DFT results

rev-vdW-DF2 gives Mo(CH2CHCH2)Cp(CO)2 adsorbed on Mo(110) a max. C-C bond length (adsorbate) of 1.51 Å and a maximum C-O bond length within the adsorbate of 1.37 Å.

rev-vdW-DF2 gives Al(acac)(CH₃)₂ on the Ru(101̄1) surface (acac: acetylacetonate) a max. C-C bond length (adsorbate) of 1.51 Å, a maximum Al-O bond length within the adsorbate of 1.86 Å and a maximum C-O bond length within the adsorbate of 1.40 Å.

rev-vdW-DF2 gives CpH adsorbed on Al/Ni-terminated NiAl(110) precovered with 6.4 Al(CH3) per nm² (cell cross-section 0.94 nm^2) a max. C-C bond length (adsorbate) of 1.50 Å.

rev-vdW-DF2 predicts that Ti(C2H5)CpCl2 adsorbed on Al-terminated γ-TiAl(110) has a max. C-C bond length (adsorbate) of 1.53 Å and a maximum Ti-Cl bond length within the adsorbate of 2.44 Å.

rev-vdW-DF2 predicts that Ti(N(CH3)2)3Cp(NH) adsorbed on N/Ti-terminated TiN(100) has a max. C-C bond length (adsorbate) of 1.42 Å.

rev-vdW-DF2 predicts that Sc(acac)2 adsorbed on Al/Sc-terminated Al3Sc(111) (acac: acetylacetonate) has a max. C-C bond length (adsorbate) of 1.53 Å, a maximum Sc-O bond length within the adsorbate of 2.27 Å and a maximum C-O bond length within the adsorbate of 1.48 Å.

rev-vdW-DF2 predicts that NiO(CH₂CHCH₂)* on Ni(111) has a max. C-C bond length (adsorbate) of 1.49 Å and a Ni–O bond distance in the adsorbate of 1.85 Å.

rev-vdW-DF2 gives Al(N(CH3)2)2Cp adsorbed on Al-terminated RuAl(100) a max. C-C bond length (adsorbate) of 1.59 Å and an Al–C bond distance in the adsorbate of 2.35 Å.

rev-vdW-DF2 gives BHOC(CF₃)(CHC(CF₃)(O))(ads) on Ir(111) (remark: some starts fell apart, so it may be short-lived) a max. C-C bond length (adsorbate) of 1.54 Å and a maximum C-F bond length within the adsorbate of 1.36 Å.

rev-vdW-DF2 gives SiCl₃N(C(CH₃)(NCH(CH₃)₂))(CH(CH₃)₂) on Si-terminated NiSi₂(111) (remark: a lower, chelated state may have been missed) a max. C-C bond length (adsorbate) of 1.53 Å, a maximum C-N bond length within the adsorbate of 1.51 Å, a N–Si bond distance in the adsorbate of 1.72 Å and a maximum Si-Cl bond length within the adsorbate of 2.06 Å.

rev-vdW-DF2 predicts that cyclo[CH(SiI₂)CHCHCHCH] adsorbed on RuSi(110) (CsCl structure) with mixed Ru/Si termination has a max. C-C bond length (adsorbate) of 1.53 Å.

rev-vdW-DF2 gives SiH3OCH(CH2N(CH3)2)(CH3) adsorbed on Cu(111) (remark: some starts fell apart, so it may be short-lived) a max. C-C bond length (adsorbate) of 1.53 Å, a maximum C-N bond length within the adsorbate of 1.45 Å, a C–O bond distance in the adsorbate of 1.43 Å, an O–Si bond distance in the adsorbate of 1.66 Å and a maximum Si-H bond length within the adsorbate of 1.50 Å.